{"formula": "Rb5Ce2GdS8", "sg": "#8", "xc": "r2SCAN+rVV10", "remark": "the magnetic order is undecided", "largest atomic magnetic moment [μB]": 6.97, "magnetisation μ0M [T]": 0.06, "ferromagnetic stabilization energy relative to the lowest competing magnetic order [meV per magnetic atom]": -1}
{"formula": "Zr5MnAl3", "sg": "P63/mcm", "xc": "r²SCAN", "largest atomic magnetic moment [μB]": 0.21, "magnetisation μ0M [T]": 0.00, "unsigned degree of spin polarisation at EF [%]": 0.00, "ferromagnetic stabilization energy relative to the lowest competing magnetic order [meV per magnetic atom]": -4}
{"formula": "Nb3V8S21", "sg": "#147", "xc": "r²SCAN", "remark": "the magnetic order is undecided", "largest atomic magnetic moment [μB]": 1.72, "magnetisation μ0M [T]": 0.00}
{"formula": "MnCu2P2", "sg": "#164", "xc": "r²SCAN", "largest atomic magnetic moment [μB]": 3.76, "magnetisation μ0M [T]": 0.55, "unsigned degree of spin polarisation at EF [%]": 47, "ferromagnetic stabilization energy relative to the lowest competing magnetic order [meV per magnetic atom]": 81}
{"formula": "Ca8Cr7NbO32", "sg": "#23", "xc": "r2SCAN+U", "remark": "the magnetic order is undecided", "largest atomic magnetic moment [μB]": 0.17, "magnetisation μ0M [T]": 0.02, "ferromagnetic stabilization energy relative to the lowest competing magnetic order [meV per magnetic atom]": 0.0}
{"formula": "Mg24CrV5O30", "sg": "#2", "xc": "r2SCAN+U", "remark": "the magnetic order is undecided", "largest atomic magnetic moment [μB]": 3.11, "magnetisation μ0M [T]": 0.02, "ferromagnetic stabilization energy relative to the lowest competing magnetic order [meV per magnetic atom]": -39}
{"formula": "MgTiS2", "sg": "#194", "xc": "r²SCAN", "largest atomic magnetic moment [μB]": 0.48, "magnetisation μ0M [T]": 0.00, "ferromagnetic stabilization energy relative to the lowest competing magnetic order [meV per magnetic atom]": -3}
{"formula": "Cu16MnB15S32", "sg": "P-4", "xc": "r2SCANh", "remark": "the magnetic order is undecided", "largest atomic magnetic moment [μB]": 3.91, "magnetisation μ0M [T]": 0.05}
{"formula": "CoPtN", "sg": "P4/mmm", "xc": "r²SCAN", "largest atomic magnetic moment [μB]": 1.22, "magnetisation μ0M [T]": 0.00, "unsigned degree of spin polarisation at EF [%]": 0.00, "ferromagnetic stabilization energy relative to the lowest competing magnetic order [meV per magnetic atom]": -21}
{"formula": "Mn3Pt7Au2", "sg": "C2221", "xc": "r²SCAN", "largest atomic magnetic moment [μB]": 4.15, "magnetisation μ0M [T]": 0.85, "unsigned degree of spin polarisation at EF [%]": 1, "ferromagnetic stabilization energy relative to the lowest competing magnetic order [meV per magnetic atom]": 18}
{"formula": "Sc13Zr2N16", "sg": "#139", "xc": "r²SCAN", "remark": "the magnetic order is undecided", "largest atomic magnetic moment [μB]": 0.12, "magnetisation μ0M [T]": 0.03, "unsigned degree of spin polarisation at EF [%]": 63}
{"formula": "Cu2Sc2O5", "sg": "#33", "xc": "r²SCAN", "largest atomic magnetic moment [μB]": 0.64, "magnetisation μ0M [T]": 0.00, "ferromagnetic stabilization energy relative to the lowest competing magnetic order [meV per magnetic atom]": -2}
{"formula": "Zr6Sn16RuTaO48", "sg": "#162", "xc": "r²SCAN", "largest atomic magnetic moment [μB]": 3.31, "magnetisation μ0M [T]": 0.07}
{"formula": "Ni4GeO6", "sg": "#12", "xc": "r2SCAN+U", "largest atomic magnetic moment [μB]": 1.68, "magnetisation μ0M [T]": 0.00, "ferromagnetic stabilization energy relative to the lowest competing magnetic order [meV per magnetic atom]": -60}
{"formula": "Ca7MnTaW7O32", "sg": "#1", "xc": "r2SCAN+U+rVV10", "remark": "the magnetic order is undecided", "largest atomic magnetic moment [μB]": 3.43}
{"formula": "Ni6V2O9", "sg": "C2/m", "xc": "HSE", "largest atomic magnetic moment [μB]": 1.69, "magnetisation μ0M [T]": 0.00, "ferromagnetic stabilization energy relative to the lowest competing magnetic order [meV per magnetic atom]": -62}